Calculated properties

interstitial H near the interface of amorphous SiO<sub>2</sub> on amorphous InGaZnO<sub>4</sub> (model 2), on the a-InGaZnO<sub>4</sub> side, 3.5 Å from interface 2, bonds: 1 O at charge +1, 1 Ga and 1 In at charge -1 by HISS (remark: one site in one model; shallow levels aren't counted; its depth differs with its charge) → stable defect charge from VBM to CBM of amorphous InGaZnO<sub>4</sub> 1 e